First-principles data

- Li3YAs2 (P-3m1): PBEsol elastic constant C44 50.25 GPa, Poisson's ratio (Hill average) 0.171, longitudinal speed of sound in a polycrystal 5.400 km/s, transverse speed of sound in a polycrystal 3.403 km/s, elastic Debye temperature 433.9 K
- Y2H2FBr3 (P3m1): PET-MAD-S 1.6+D3(BJ) (machine-learned potential) elastic constant C44 8.85 GPa, Poisson's ratio (Hill average) 0.239
- LiBa2CuO4 (P4/mmm): MACE-MPA-0 (machine-learned potential) elastic constant C44 40.08 GPa, Poisson's ratio (Hill average) 0.300, longitudinal speed of sound in a polycrystal 4.874 km/s, transverse speed of sound in a polycrystal 2.603 km/s, elastic Debye temperature 344.2 K
- Rh3Ni2 (R-3m): SevenNet-l3i5 (machine-learned potential) elastic constant C44 73.09 GPa, Poisson's ratio (Hill average) 0.351, longitudinal speed of sound in a polycrystal 5.901 km/s, transverse speed of sound in a polycrystal 2.826 km/s, elastic Debye temperature 400.7 K
- In6N4PAs (P3m1): SevenNet-0 (machine-learned potential) elastic constant C44 1.94 GPa, Poisson's ratio (Hill average) 0.443, Vickers hardness (empirical estimate) 1.404 GPa, longitudinal speed of sound in a polycrystal 3.886 km/s, transverse speed of sound in a polycrystal 1.241 km/s, elastic Debye temperature 156.3 K
- Ru2Co5 (R-3m): SevenNet-0 (machine-learned potential) elastic constant C44 47.41 GPa, Poisson's ratio (Hill average) 0.392, longitudinal speed of sound in a polycrystal 6.179 km/s, transverse speed of sound in a polycrystal 2.601 km/s, elastic Debye temperature 380.3 K
- BiAt3 (R-3): PET-MAD-S 1.6+D3(BJ) (machine-learned potential) elastic constant C44 6.43 GPa, Poisson's ratio (Hill average) 0.302
- TiPd2O6 (P-31m): MACE-MPA-0+D3(BJ) (machine-learned potential) elastic constant C44 117.0 GPa, Poisson's ratio (Hill average) 0.311, longitudinal speed of sound in a polycrystal 7.080 km/s, transverse speed of sound in a polycrystal 3.708 km/s, elastic Debye temperature 562.9 K
- Co5AgCu (I4mm): PET-OMat-S (machine-learned potential) elastic constant C44 94.14 GPa, Poisson's ratio (Hill average) 0.320, longitudinal speed of sound in a polycrystal 5.120 km/s, transverse speed of sound in a polycrystal 2.636 km/s, elastic Debye temperature 383.5 K
- AgInSnTe4 (I-4): MACE-MPA-0 (machine-learned potential) elastic constant C44 15.74 GPa, Poisson's ratio (Hill average) 0.287, longitudinal speed of sound in a polycrystal 2.565 km/s, transverse speed of sound in a polycrystal 1.403 km/s, elastic Debye temperature 141.1 K
- CaCdPH (R-3m): MACE-MPA-0+D3(BJ) (machine-learned potential) elastic constant C44 41.02 GPa, Poisson's ratio (Hill average) 0.216, longitudinal speed of sound in a polycrystal 4.945 km/s, transverse speed of sound in a polycrystal 2.976 km/s, elastic Debye temperature 371.4 K
- V2Cu5Pd (P-4m2): SevenNet-l3i5 (machine-learned potential) elastic constant C44 63.63 GPa, Poisson's ratio (Hill average) 0.379, longitudinal speed of sound in a polycrystal 4.782 km/s, transverse speed of sound in a polycrystal 2.108 km/s, elastic Debye temperature 302.1 K